DFT results

transition-state theory on ωB97M(2)//PBE0-D3(BJ) run on gas-phase reaction GaH2(CF3) → GaH + CHF3 (remark: not checked against measurements) finished: common logarithm of the unimolecular rate coefficient in the high-pressure limit (s⁻¹), 200 °C = -15.5, common logarithm of the unimolecular rate coefficient in the high-pressure limit (s⁻¹), 300 °C = -10.4, common logarithm of the unimolecular rate coefficient in the high-pressure limit (s⁻¹), 400 °C = -6.8
r²SCAN run on Er-substituted polar orthorhombic ZrO2 with Er on 6.25% of cation sites and 1.56% of the O sites vacant to compensate it, (001) film with ε_xx = ε_yy = -2% in the film plane, one quasirandom Zr30Er2O63 supercell, monodomain, index 1 for the long axis, index 3 for the polarization direction relative to fluorite (remark: not checked against measurements) finished: stiffness matrix element C44 = 83 GPa, stiffness matrix element C55 = 83 GPa, stiffness matrix element C66 = 125 GPa
r²SCAN run on Co solute atom at the [1-10]-axis Σ11 symmetric tilt CSL boundary on the (113) plane of fcc Ir, on the most open Ir site of the GB, 1 solute/0.86 nm² (remark: this method missed its lab check) finished: segregation energy ΔE_seg from a bulk Ir substitutional site (negative if bound) = 0.07 eV
transition-state theory on rev-vdW-DF2//r2SCAN+rVV10 run on clean (0001) surface of ruthenium, reaction Ru(tmm)(CO)3 → Ru(tmm)(CO)2* + CO* (Ru(tmm)(CO)3 = tricarbonyl(trimethylenemethane)ruthenium) at a full inhibitor layer of HCOOH (bound by HCOOH → CHO2* + ½ H2; 7.6 per nm²), 1.57 nm² slab cell, gas phase at 10 Pa (remark: not checked against measurements; the inhibitors move aside, over an unknown barrier; with estimated vibrations) finished: Arrhenius parameter E_a for the rate constant from the adsorbed state at 250 °C = 2.25 eV, log k (base 10, k in s⁻¹) for the surface reaction from the adsorbed state at 250 °C = -9.2, log10 of the rate constant of the reverse reaction in s⁻¹ at 250 °C = -2.4, base-10 logarithm of the reactive sticking coefficient, 250 °C = -23.0
HSE06 (partly with r2SCAN force constants) + T-matrix and Boltzmann transport run on wurtzite gallium nitride, Co dopant on a Ga site (Co(Ga)), isotropic average, -1 charge state, 3 unpaired spins, electron-phonon scattering not included (remark: the same calculation in r2SCAN missed its lab check on dopants that give free carriers; the defect's scattering is probably a little low; leaves out scattering by the defect's spin or reorientation) finished: defect concentration giving Δκ_L/κ_L,0 = −10% at 300 K = 5e+19 cm⁻³, defect concentration giving Δκ_L/κ_L,0 = −50% at 300 K = 7.2e+20 cm⁻³
RPBE ΔSCF on r2SCAN+rVV10 geometries run on pristine copper (111) substrate, O atom (bonded to C, and to Cu of the surface; accepting an H bond from O) of intact adsorbed acetylacetone (enol), coverage 1.14 × 10¹⁴ cm⁻² (remark: not checked against measurements) finished: core-level O 1s binding-energy shift (relative to O bonded to C in gaseous Hacac, after adding the adsorbate-free surface's work function) = -1.28 eV
rev-vdW-DF2 run on solid Ir(C5H7O3)3 (C5H7O3 has SMILES COC(=O)C=C(C)[O-]), hypothetical molecular crystal isostructural with its aluminum counterpart, space group P-1, 2 formula units per primitive cell finished: dens. = 1.973 g/cm³
harmonic transition-state theory on optB88-vdW//rev-vdW-DF2 run on reaction NbCp(CO)4* → Nb(cyclo[CCHCHCHCH])(CO)4* + H* on Si-terminated NbSi2(10-12) precovered with 15.6 Nb per nm², lateral cell area: 2.05 nm² (remark: the same calculation in rev-vdW-DF2 missed its lab check on clean surfaces' barriers; the surface itself rearranges; it may split as it lands; the barrier may be too high, as the path starts above the reactants' lowest state; may be too fast, as any rise to the separated fragments isn't counted) finished: decadic logarithm of the forward rate coefficient in s⁻¹ at 200 °C = -6.1, decadic logarithm of the forward rate coefficient in s⁻¹ at 300 °C = -2.7, decadic logarithm of the forward rate coefficient in s⁻¹ at 400 °C = -0.2